Simulation summary

Within DFT-r2SCAN, HoPt (Cmcm) is found to have a D_calc of 13.86 g cm⁻³, an E_hull (compound itself excluded from the hull) of 10 meV per atom and a density of states at the Fermi energy of 0.62 per eV per atom.
Within DFT-r2SCAN, the (10-10) face of Gd6FeBi2 (No. 189) is found to have a specific surface energy of 0.86 J/m2.
NaPaO3 (No. 221) was studied in DFT-r2SCAN, where its shear modulus G equals 60 GPa and its Young's modulus E equals 158 GPa.
Within r²SCAN+rVV10, the (010) face of CdAlBiTe (No. 31) is found to have an ionization potential of 4.75 eV.
Y2Zr3Si4 (No. 92) was studied in DFT-r2SCAN, where its D_calc equals 5.15 g cm⁻³, its E_hull (compound itself excluded from the hull) equals -27 meV per atom, its cohesive energy per atom equals 5.83 eV/atom and its density of states at the Fermi energy equals 0.64 per eV per atom.
Within Boltzmann equation in the hybrid HSE06, Na2Zn2O3 (No. 96) (temperature: 300) is found to have an orientationally averaged κph at room temperature from the BTE with HSE06 force constants of 4.08 W/(m·K), a lattice thermal conductivity along the least conductive direction at room temperature (BTE, HSE06) of 4.00 W/(m·K), a ratio of maximum to minimum directional lattice thermal conductivity at room temperature from the Boltzmann transport equation with HSE06 of 1.03, an average phonon broadening relative to mode frequency at room temperature from the BTE with the HSE06 hybrid functional of 3.30 % and an off-diagonal share of the lattice thermal conductivity at room temperature in an HSE06 BTE calculation of 16.00 %.
Ca3NbO6 (No. 36) was studied in DFT-r2SCAN, where its frequency of the lowest Γ-point optical mode equals 82 1/cm.
Within DFT-r2SCAN, the (10-14) face of Sc2Rh3In (No. 164) is found to have a work function Φ of 4.14 eV.
Within Boltzmann equation in the hybrid HSE06, TiV2O4 (No. 227) (remark: without scattering by spins) is found to have a ratio of maximum to minimum directional lattice thermal conductivity at room temperature from the Boltzmann transport equation with HSE06 of 1.00, a lattice thermal conductivity along the least conductive direction at room temperature (BTE, HSE06) of 29.17 W/(m·K) and a Tr(κph)/3 at room temperature at the HSE06 level of 29.2 W/(m·K).
Bi2S6O21 (P-1) was studied in r²SCANh, where its magnetic moment per atom equals 0.00 μB/atom.
PbYCuS3 (No. 62) (element: Pb) was studied in a learned potential, harmonic, on a structure that the potential relaxed and DFT didn't, where its lowest Γ-point optical phonon frequency from a machine-learned potential (negative if imaginary) equals 13 1/cm, its highest Γ-point phonon frequency without LO-TO splitting (machine-learning potential) equals 312 1/cm, its lowest phonon frequency at cell-doubling wavevectors from a machine-learning potential (negative if imaginary) equals 14 1/cm, its wavenumber of the largest imaginary mode from a machine-learned force field (written as negative, 0 if absent) equals 0 1/cm, its MLIP maximum phonon frequency equals 323 1/cm and its average phonon frequency from a machine-learning interatomic potential equals 168 1/cm.
CdI2-type MgI2 (P-3m1) was studied in HSE06+D3, where its calculated lowest direct bandgap equals 4.87 eV, its calculated E_gap with SO coupling equals 4.04 eV, its D_calc equals 4.77 g cm⁻³ and its E_hull (compound itself excluded from the hull) equals -704 meV per atom. In the lab, MgI2 (P-3m1) shows a density of 4.43 g/cm³ (observed density).
Na2AgSb (No. 63) was studied in derived from AMSET without the carriers' screening of phonons (r²SCAN's bands fitted to HSE06's, with spin-orbit coupling), and from the phonons' Boltzmann equation (r²SCAN), where its figure of merit zT at 600 K and optimal electron doping, with κl scaled from its 300 K value equals 0.91.
Within r²SCAN, with HSE06's ε∞, Gd5Y3O12 (No. 24) is found to have a highest zone-centre vibrational frequency including the LO shift of 608 1/cm.
Within DFT-r2SCAN, the (001) face of ScHfN2 (No. 141) is found to have a specific surface energy of 1.59 J/m2.
ordered Cd0.2Zn0.8Te (No. 156) was studied in DFT-HSE06, where its calculated electronic band gap equals 1.81 eV.